At the r²SCAN+U level, Rb3UF7 in Cm shows an electrons per atom (filled shells, Rb 4p) of 6.0, a band centre from the valence band top (filled shells, Rb 4p) of -10.26 eV, an electrons per atom (filled shells, U 6d) of 1.2, a band centre from the valence band top (filled shells, U 6d) of -5.33 eV, an electrons per atom (filled shells, U 5f) of 2.6 and a band centre from the valence band top (filled shells, U 5f) of -1.12 eV.
At the r²SCAN level, Sr3V2O3S4 in P6_3, no. 173 shows a mean Bader charge (Sr) of 1.61 e, a mean Bader charge (V) of 1.81 e, a mean Bader charge (O) of -1.14 e and a mean Bader charge (S) of -1.25 e.
At the r²SCAN level, BaGd2Sc2O7 in P4_2/mnm, no. 136 shows a field gradient Vzz (Ba) of -12.1 ×10²¹ V/m², a field gradient's asymmetry (Ba) of 0.51, a quadrupole coupling size (Ba) of 69.1 MHz, a highest NQR line (Ba) of 36.0 MHz, a field gradient Vzz (Gd) of 10.1 ×10²¹ V/m² and a field gradient's asymmetry (Gd) of 0.47.
At the r²SCAN+rVV10 level, MnTa2Se5 in Cmcm, no. 63 shows a field gradient Vzz (Mn) of -2.38 ×10²¹ V/m², a field gradient's asymmetry (Mn) of 0.83, a quadrupole coupling size (Mn) of 19.0 MHz, a highest NQR line (Mn) of 5.16 MHz, a field gradient Vzz (Ta) of -13.3 ×10²¹ V/m² and a field gradient's asymmetry (Ta) of 0.18.
According to r²SCAN shifted to the HSE06 gap, K2Ta4O11 in R-3c, no. 167 has a refractive index at long wavelengths of 2.12, an electronic permittivity of 4.48, a refractive index at 589 nm of 2.17, a birefringence at long wavelengths of 0.081, a birefringence at 589 nm of 0.091 and a Abbe number of 28.
According to r²SCAN+rVV10, Ba6PSe2Cl3 in C2/m has a colour CIELAB (L*) of 37, a colour CIELAB (a*) of -12, a colour CIELAB (b*) of -9 and a colour CIELAB (C*) of 15.
According to r²SCAN, NbVMo2 in Fm-3m, no. 225 has an absorption of a small sphere in water (400 to 700 nm) of 11 μm²/μm³ and an absorption of a small sphere in water (700 to 1350 nm) of 3.9 μm²/μm³.
According to r²SCAN, Na2BaNb2O7 in Imm2, no. 44 has an energy above hull of 30 meV/atom, a cohesive energy of 5.90 eV/atom and a density of 4.89 g/cm³.
According to r²SCAN, ScAgIn in P63/mmc has a magnetic moment of 0.13 μB/atom.
At the r²SCAN level, La2Pd3AgAl4 in P-4m2, no. 115 shows a mean Bader basin volume (La) of 22.4 Å³, a mean Bader basin volume (Pd) of 29.4 Å³, a mean Bader basin volume (Ag) of 24.7 Å³ and a mean Bader basin volume (Al) of 10.9 Å³.
At the r²SCAN level, Ti2CrAu in P4/mmm shows a resistivity times mean free path along worst axis of 10.3 ×10⁻¹⁶ Ω m² and a spin polarisation of current of -3 %.
At the r²SCAN level, barium platinate in C2/m, no. 12 shows a distance to the next valence band of 0.04 eV.